Simulation summary

With B2GP-PLYP-D3(BJ)//ωB97X-D3(BJ), we obtain for dissociative electron attachment to gas-phase MoF2Cl yielding MoF2⁻ + Cl (remark: not checked against measurements; a ground state's spin is unsure) a 0 K thermochemical threshold energy of 2.80 eV.
With B2GP-PLYP-D3(BJ)//ωB97X-D3(BJ), we obtain for the gas-phase ion-pair formation e⁻ + TiCpBr2 → TiCpBr⁺ + Br⁻ + e⁻ (remark: not checked against measurements) a 0 K thermochemical threshold energy of 7.36 eV.
Calculations on the gas-phase dissociative ionization e⁻ + Ru(NMe2)3 → Ru(NMe2)2⁺ + NMe2 + 2 e⁻ with ωB97M-V//ωB97X-D3(BJ) (remark: not checked against measurements) yield a 0 K thermochemical threshold energy of 9.36 eV.
With CCSD(T)//ωB97X-D3(BJ), we obtain for the gas-phase dissociative electron attachment e⁻ + GaH2(OSiMe3) → GaH(OSiMe3) + H⁻ (remark: not checked against measurements) a 0 K thermochemical threshold energy of 2.65 eV.
With ωB97M-V//ωB97X-D3(BJ), we obtain for the capture of a free electron by vapor-phase CH3CF3 with dissociation to CF3⁻ + CH3 (parent molecule: 1,1,1-trifluoroethane) (remark: not checked against measurements) a 0 K thermochemical threshold energy of 2.59 eV.
Calculations on the gas-phase ion-pair formation e⁻ + In(vinyl) → In⁺ + C2H3⁻ + e⁻ with B2GP-PLYP-D3(BJ)//ωB97X-D3(BJ) (remark: not checked against measurements) yield a 0 K thermochemical threshold energy of 7.75 eV.
Calculations on the gas-phase ion-pair process e⁻ + Bi(SiH3)3 → Bi(SiH3)2⁺ + SiH3⁻ + e⁻ with CCSD(T)//ωB97X-D3(BJ) (remark: not checked against measurements) yield a 0 K thermochemical threshold energy of 8.28 eV.
With r2SCAN-D4//ωB97X-D3(BJ), we obtain for the gas-phase electron-impact dissociative ionization FeH2(CO)4 + e⁻ → H⁺ + FeH(CO)4 + 2e⁻ (remark: not checked against measurements) a 0 K thermochemical threshold energy of 16.37 eV.
With r2SCAN-D4//ωB97X-D3(BJ), we obtain for the gas-phase electron-impact dissociative ionization CF3CHO + e⁻ → H⁺ + CF3CO + 2e⁻ (parent molecule: trifluoroacetaldehyde) a 0 K thermochemical threshold energy of 17.34 eV.
Calculations on the gas-phase electron–CF2ClCF2Cl collision process yielding the CF2ClCF2⁺ fragment ion, a neutral Cl atom and 2 free electrons (parent molecule: 1,2-dichlorotetrafluoroethane) with B2GP-PLYP-D3(BJ)//ωB97X-D3(BJ) (remark: this method's mean absolute error is over its lab check's limit) yield a 0 K thermochemical threshold energy of 12.42 eV.
With r2SCAN-D4//ωB97X-D3(BJ), we obtain for the gas-phase ion-pair formation e⁻ + MeSH → SMe⁺ + H⁻ + e⁻ (parent molecule: methanethiol) (remark: not checked against measurements) a 0 K thermochemical threshold energy of 11.94 eV.
Calculations on the reaction Ru(OH)2(g) + e⁻ → Ru(OH)(g) + OH⁻(g) with ωB97M-V//ωB97X-D3(BJ) (remark: not checked against measurements) yield a 0 K thermochemical threshold energy of 2.17 eV.
Calculations on the loss of Br⁻ from SiHFBr on gas-phase electron attachment to leave neutral SiHF with r2SCAN-D4//ωB97X-D3(BJ) (remark: not checked against measurements) yield a 0 K thermochemical threshold energy of -0.25 eV.
With CCSD(T)//ωB97X-D3(BJ), we obtain for the gas-phase ion-pair formation e⁻ + Ti(NMe2)(OH) → Ti(NMe2)⁺ + OH⁻ + e⁻ (remark: not checked against measurements) a 0 K thermochemical threshold energy of 9.58 eV.
With r2SCAN-D4//ωB97X-D3(BJ), we obtain for the gas-phase dissociative electron attachment e⁻ + V(NH2)4 → V(NH2)3 + NH2⁻ (remark: not checked against measurements) a 0 K thermochemical threshold energy of 2.88 eV.
With ωB97M-V//ωB97X-D3(BJ), we obtain for the capture of a free electron by vapor-phase P(NH2)2 with dissociation to P(NH2)⁻ + NH2 (remark: not checked against measurements) a 0 K thermochemical threshold energy of 2.79 eV.
With B2GP-PLYP-D3(BJ)//ωB97X-D3(BJ), we obtain for the reaction Co(SiCl3)(CO)(g) + e⁻ → Co(CO)(g) + SiCl3⁻(g) (remark: not checked against measurements) a 0 K thermochemical threshold energy of 0.38 eV.
Calculations on the gas-phase dissociative ionization e⁻ + TiF4(OMe2) → TiF3(OMe2) + F⁺ + 2 e⁻ with r2SCAN-D4//ωB97X-D3(BJ) (remark: not checked against measurements) yield a 0 K thermochemical threshold energy of 23.45 eV.
Calculations on the gas-phase dissociative electron attachment e⁻ + Hf(SH)3 → Hf(SH)2 + SH⁻ with B2GP-PLYP-D3(BJ)//ωB97X-D3(BJ) (remark: not checked against measurements) yield a 0 K thermochemical threshold energy of 1.72 eV.
Calculations on the gas-phase dissociative ionization e⁻ + Ge(OH) → Ge + OH⁺ + 2 e⁻ with r2SCAN-D4//ωB97X-D3(BJ) (remark: not checked against measurements; an atom's spin-orbit lowering may be too small) yield a 0 K thermochemical threshold energy of 17.22 eV.
With B2GP-PLYP-D3(BJ)//ωB97X-D3(BJ), we obtain for the gas-phase dissociative electron attachment e⁻ + VCl3(NMe2) → VCl2(NMe2)⁻ + Cl (remark: not checked against measurements; spin-contaminated) a 0 K thermochemical threshold energy of 1.08 eV.
With B2GP-PLYP-D3(BJ)//ωB97X-D3(BJ), we obtain for electron-impact ion-pair formation from gas-phase CF3I giving CF2I⁺ and F⁻ (remark: not checked against measurements) a 0 K thermochemical threshold energy of 9.74 eV.
Calculations on the gas-phase dissociative ionization e⁻ + InHEt2 → InEt2 + H⁺ + 2 e⁻ with ωB97M-V//ωB97X-D3(BJ) (remark: not checked against measurements) yield a 0 K thermochemical threshold energy of 16.48 eV.
Calculations on the gas-phase ion-pair process e⁻ + MoF2(NH2) → MoF2⁺ + NH2⁻ + e⁻ with r2SCAN-D4//ωB97X-D3(BJ) (remark: not checked against measurements) yield a 0 K thermochemical threshold energy of 12.02 eV.
With B2GP-PLYP-D3(BJ)//ωB97X-D3(BJ), we obtain for the gas-phase dissociative electron attachment e⁻ + SiEtF2 → SiF2 + C2H5⁻ (remark: not checked against measurements) a 0 K thermochemical threshold energy of 1.97 eV.
With PBE0-D3(BJ)//ωB97X-D3(BJ), we obtain for electron-impact ion-pair formation from gas-phase WH2F4 giving WHF4⁺ and H⁻ (remark: not checked against measurements) a 0 K thermochemical threshold energy of 10.36 eV.
Calculations on the gas-phase electron-impact dissociative ionization e + AlH2(NiPr2) → AlH2⁺ + NiPr2 + 2e with r2SCAN-D4//ωB97X-D3(BJ) (remark: not checked against measurements) yield a 0 K thermochemical threshold energy of 10.96 eV.
With ωB97M-V//ωB97X-D3(BJ), we obtain for the gas-phase dissociative electron attachment e⁻ + SiMe3Br → SiMe3⁻ + Br (remark: not checked against measurements) a 0 K thermochemical threshold energy of 3.43 eV.
Calculations on the gas-phase dissociative ionization e⁻ + SiH3CH2SiH2Me → SiH2Me⁺ + CH2SiH3 + 2 e⁻ (parent molecule: 1,3-disilabutane) with ωB97M-V//ωB97X-D3(BJ) (remark: not checked against measurements) yield a 0 K thermochemical threshold energy of 11.06 eV.
With r2SCAN-D4//ωB97X-D3(BJ), we obtain for the gas-phase dissociative electron attachment e⁻ + EtCOOH → CH3CH2CO⁻ + OH (parent molecule: propionic acid) (remark: not checked against measurements) a 0 K thermochemical threshold energy of 4.28 eV.
Calculations on the gas-phase ion-pair process e⁻ + AsO(OH) → AsO⁺ + OH⁻ + e⁻ with CCSD(T)//ωB97X-D3(BJ) (remark: not checked against measurements) yield a 0 K thermochemical threshold energy of 10.43 eV.
Calculations on the loss of F⁻ from SiF3I on gas-phase electron attachment to leave neutral SiF2I with CCSD(T)//ωB97X-D3(BJ) (remark: not checked against measurements) yield a 0 K thermochemical threshold energy of 3.45 eV.